- gas-phase reaction Si(CH3)3(N(CH3)2) + C6H5OH → Si(CH3)3(OC6H5) + HN(CH3)2, second reactant: a molecular model of a phenolic hydroxyl; surface modeled: an oxidised carbon mask, or a resist: transition-state theory with Eckart tunneling on PW6B95-D3(BJ)//ωB97X-D3(BJ) (remark: not checked against measurements; part of the path wasn't followed, so the barrier may be higher) log10 of the high-pressure-limit rate constant (cm³ molecule⁻¹ s⁻¹) at 100 °C -23.5, log10 of the high-pressure-limit rate constant (cm³ molecule⁻¹ s⁻¹) at 200 °C -22.1, log10 of the high-pressure-limit rate constant (cm³ molecule⁻¹ s⁻¹) at 300 °C -21.1, log10 of the high-pressure-limit rate constant (cm³ molecule⁻¹ s⁻¹) at 400 °C -20.4
- Si in Fd-3m, cleavage on the (210) plane: r2SCAN (remark: this method missed its lab check; leaves out plastic flow and lattice trapping) lowest mode-I Griffith critical stress intensity K_G among all crack-front directions 0.74 MPa m^0.5, Griffith K_Ic for the toughest crack-front direction 0.76 MPa m^0.5
- alpha-cristobalite SiO₂ (101) surface, single silanol coverage 4.9 /nm², reaction O-H* + SiMe3(NC4H8) → O-SiMe3* + pyrrolidine (first ligand exchange), lateral cell area of 1.63 nm²: HSE06-D3(BJ)//r²SCAN+rVV10 (remark: r2SCAN+rVV10 missed its lab check on barriers; a higher saddle may lie on the way; a lower path may exist; includes a rearrangement after desorption) energetic span δE, max(E_j − E_i) with state j after state i, desorption included 0.54 eV
- Ga-Zn-O in the amorphous phase (Ga:Zn at. ratio 5:1), Ga atom (bonded to 5 O; 3.60 Å from the defect) at interstitial H (charge -1; as H on metal; nearest metals Ga at 1.6 Å, Ga at 2.4 Å, Ga at 2.9 Å, Ga at 3.0 Å and Zn at 3.1 Å): LAK on r²SCAN geometries (remark: such values missed their lab check; a learned potential made the glass; usually not the lowest form at this charge) ⁷¹Ga quadrupolar coupling constant C_Q 13.2 MHz
- ruthenium aluminide in Pm3̄m, random distribution of Mo on the Al sublattice, defect-to-lattice-site ratio 6.1:100, corresponding to 12% of the aluminum positions: LDA on PBEsol geometries electronic density of states at the Fermi energy, N(E_F) 0.66 states/(eV atom)
- Ga₂O₃ with an amorphous structure, O atom (bonded to 3 Ga; 2.87 Å from the defect) at an O vacancy holding one H (charge +1; as H on metal; the missing O was bonded to 3 Ga; nearest metals Ga at 1.8 Å, Ga at 1.9 Å, Ga at 2.4 Å, Ga at 3.3 Å and Ga at 3.6 Å): r2SCAN (remark: not checked against measurements; a learned potential made the glass; without the cell's charged background, about 0.2 eV higher per unit of positive charge; with the core hole its sign may differ) initial-state ΔBE(O 1s) vs. the O mean in the defect-free film -0.26 eV, initial-state O 1s core-level shift (CLS) from the same atom's binding energy in the pristine structure 0.14 eV
- the aqueous cleavage of the V-O bond of VO(OH)2-OVO(OH)2 (a cluster model of V2O5) by HCl, 3 further explicit waters, etchant at 1 mol/L, its parts already together, a path on which the metal first binds the new group: ωB97M-V/SMD//B3LYP-D4 (remark: this method missed its lab check; includes the metal's uptake of water; the metal may hold too few waters; forms with a further bridge, which can be much lower, were left out) electronic energy of the pre-reaction complex with respect to the separated reactants -50.3 kJ/mol, electronic energy ΔE of transition state 1 (hydrogen transfer and V–Cl bond formation) referenced to the free reactants 8.8 kJ/mol, electronic energy of the intermediate (bond intact, new non-water ligand on the metal) relative to separated reactants -31.1 kJ/mol, electronic energy of TS2 (V-O bond cleavage) relative to the separated reactants -20.2 kJ/mol, electronic energy of the post-reaction complex with respect to the separated reactants -41.5 kJ/mol
- a-SiCN:H with 21 at.% H (modeled as Si₄₆N₃₂C₂₆H₂₈), reaction Si-H + HF → Si-F + H2 of one molecule with one Si-H bond, min. found across such bonds: PBE0-D3(BJ) on r²SCAN+rVV10 geometries (remark: the same calculation in r2SCAN+rVV10 missed its lab check on reaction energies; the glass is a bond-switching model; this glass's gap and easiest reactions may be those of defects) reaction energy ΔE (from the isolated molecule and bare glass, byproduct released as gas, negative if favorable) -1.45 eV
- uncovered, distorted (100) face of TaN in its cubic phase, surface Ta atom (bonded to 5 N, and to Cl of the adsorbate; 0.6 Å below the adsorbate-free surface's top heavy atom; one of 4 alike) beside intact adsorbed HfCl4, adsorption density 0.65 nm⁻²: RPBE ΔSCF on r²SCAN+rVV10 geometries (remark: its lab check passed, but had no case like this; the thin slab distorts; the surface is metastable, as it has a lower form; the slab is probably too thin, so it may be 0.4 eV off) Ta 4f7/2 core-level shift with respect to the substrate line -0.22 eV
- one Al atom on suspended graphene bearing a triple-vacancy defect, relaxed adsorbed position, 69 atoms per periodic cell of the sheet: r²SCAN+rVV10 work function on the side with the atom 4.41 eV
- amorphous InGaZnO4, O atom (bonded to 2 In, 1 Ga and 1 Zn; 2.73 Å from the defect) at interstitial H (charge -1; as a hydroxyl; nearest metals Zn at 2.1 Å, Ga at 2.4 Å, In at 2.5 Å, Zn at 2.6 Å and Zn at 2.7 Å): LAK on r²SCAN geometries (remark: such values missed their lab check; a learned potential made the glass; metals trap two of the electrons, and in HSE06 such forms are almost never as stable as charge +1; includes a lasting rearrangement of the glass) ¹⁷O QCC (C_Q) -2.84 MHz
- H/Si(100)-(2×1) (1 H per dimer atom) vs a-SiO₂ (OH density 4.1 nm⁻²), initial uptake of tricarbonyl(trimethylenemethane)ruthenium after the inhibitor butylphosphonic acid (100 Pa; a full layer wherever it stays), precursor partial pressure 10 Pa: transition-state theory on ωB97M-V//r²SCAN+rVV10 (no better than guessing on published processes) (remark: r2SCAN+rVV10 missed its lab check on sticking probabilities; first steps on ideal surfaces, not a film's selectivity; one patch of a glass that a learned potential made; the reference surface relaxed to a lower form; the slab has a lower form; this approach missed its lab check on selectivity; uptake on H-terminated Si is rough; uptake on SiO2 may be too high) log10 uptake selectivity (rate on H-terminated Si over rate on SiO₂) at 150 °C 0.0, log10 uptake selectivity (rate on H-terminated Si over rate on SiO₂) at 250 °C 0.4, log10 uptake selectivity (rate on H-terminated Si over rate on SiO₂) at 350 °C 0.8
- H interstitial in amorphous In-Ga-Zn-O (In:Ga:Zn = 3:1:1), In–H–In bridge in charge state -1, bonds of 1.80 and 2.18 Å, min. H···O separation 2.56 Å: r2SCAN (remark: a learned potential made the glass; this method's wavenumbers just missed their lab check) highest harmonic vibrational frequency of H 1480 cm⁻¹, Bader charge of H -0.40 e
- hydroxylated bixbyite In₂O₃(111) with 3.4×10¹⁴ cm⁻² bridging OH groups, reaction O-H* + MoO2Cl2 → O-MoO2Cl* + HCl (first ligand exchange), lateral cell area of 1.78 nm²: HSE06-D3(BJ)//r²SCAN+rVV10 (remark: r2SCAN+rVV10 missed its lab check on barriers; a more strongly bound state lies off this path) activation barrier from the adsorbed state 0.72 eV, energetic span δE, max(E_j − E_i) with state j after state i, desorption included 0.85 eV
- perovskite modification of SrTiO₃, (001) film clamped to the lattice of SrIrO3, space group Ima2, pseudocubic axes a ≤ b: LDA (remark: not checked against measurements; its symmetry isn't settled; omits the quantum motion that keeps real SrTiO3 non-polar) average a-axis polar displacement of titanium atoms 0.068 angstrom, mean Ti polar displacement along the b axis 0.068 angstrom, mean Ti polar displacement along the c axis 0.000 angstrom
- a single Mo adatom on Cu(110) under 3% of biaxial tension: transition-state theory on PBEsol with r²SCAN+rVV10's prefactor (remark: not checked against measurements; the adatom is metastable, as it's lower once it enters or rearranges the surface; the prefactor is assumed, and may be tenfold off) Γ_ex per path for adatom exchange with a surface atom at 25 °C 1.3e+09 s⁻¹, Γ_ex per path for adatom exchange with a surface atom at 100 °C 5.3e+09 s⁻¹, Γ_ex per path for adatom exchange with a surface atom at 250 °C 2.7e+10 s⁻¹, Γ_ex per path for adatom exchange with a surface atom at 400 °C 6.5e+10 s⁻¹